compound & space group & system & method & remark & result \\
\hline
ZrGe3 (zirconium germanide) & Cmcm, orthorhombic & (001) slab, d_slab = 7.6 Å & PBEsol+D3(BJ) & - & work function 4.3 eV \\
CaLaSi2 (calcium lanthanum silicide) & Cmcm, orthorhombic & (001) slab, d_slab = 16.4 Å & GAM & doubtful: it includes the strain energy of another functional's geometry & surface energy 1.0 J/m² \\